Computed values

| Crystal | System | Method | Remark | ¹⁷O QCC (C_Q) [MHz] | Quadrupolar asymmetry parameter η_Q |
|---|---|---|---|---|---|
| amorphous InGaZnO4 of low density (5.24 g/cm³) | O atom (bonded to 2 In and 1 Zn at 1.86 to 2.06 Å), defect-free, quenched sample 1 | r²SCAN | such values missed their lab check; a learned potential made the glass | 3.05 | 0.47 |